Simulation summary

FTbTe (space group P4/nmm) by MS-B86bl → net spin moment 1.99 μB per atom
MnIr3O8 (space group R-3m), -1% uniaxial strain along [11-20] by MS-B86bl → net spin moment 0.18 μB per atom
C2Cr2Hf3N3 (space group I4mm) by LDA → net spin moment 0.51 μB per atom
Bi2Np (space group Cmce) by PBEsol+SOC → net spin moment 1.15 μB per atom
In2Mn (space group P4/mmm) by WC → net spin moment 0.93 μB per atom
Co2FeHf3 (space group P-3m1), [11-20]–[1-100] shear strain: +6.75% by BEEF-vdW → net spin moment 0.33 μB per atom
BaCoO2 (space group Cmme) by HSE06 → net spin moment 0.00 μB per atom
MnPd6Ta (space group P4/mmm), under an applied pressure of 10 GPa by HSE12 → net spin moment 0.59 μB per atom
SFWO (space group Fm-3m), in the ferromagnetic phase by LDA+U → net spin moment 0.40 μB per atom
Pd2PuSi2 (space group I4/mmm) by PBEsol → net spin moment 0.00 μB per atom
dinickel orthosilicate (space group Fd-3m), uniaxially strained by -0.5% along [111] by PBEsol → net spin moment 0.57 μB per atom
BaCrSe3 (space group Pm-3m), in the unit cell of BaMoSe3 by r²SCAN+SOC → net spin moment 0.57 μB per atom
CoGaTe8V3 (space group R3m) by r²SCAN (remark: doubtful: the cell's symmetry or starting geometry may have kept it from a lower structure) → net spin moment 0.39 μB per atom
NiSbU (space group P6_3/mmc) by PBEsol+SOC → net spin moment 0.56 μB per atom
V2TeSe6 (space group P-31m) by LDA → net spin moment 0.24 μB per atom
BiCr2IrO8 (space group Cmmm) by HSE06 (remark: doubtful) → net spin moment 0.33 μB per atom
FeInRh2 (space group P4/mmm) by WC → net spin moment 1.05 μB per atom
Mn5Pt (space group Cmmm), [001]–[100] shear strain: +2.25% by PBEsol → net spin moment 0.00 μB per atom
BiErZr (space group P4/nmm), under an applied pressure of 4.5 GPa by r²SCAN → net spin moment 0.90 μB per atom
CoIrRu4 (space group P3m1), uniaxially strained by -2.4% along [11-20] by r²SCAN → net spin moment 0.30 μB per atom
UPtSn (space group F-43m) by HSE06 → net spin moment 0.70 μB per atom
Fe5Hf4Nb (space group P4/mmm), in the ferromagnetic phase by PBEsol → net spin moment 0.10 μB per atom
cupric molybdate (space group P4/nbm) by vdW-DF2 → net spin moment 0.00 μB per atom
Fe8Nb3Zn (space group P3m1) by SCAN+rVV10 (remark: not the ground state) → net spin moment 1.08 μB per atom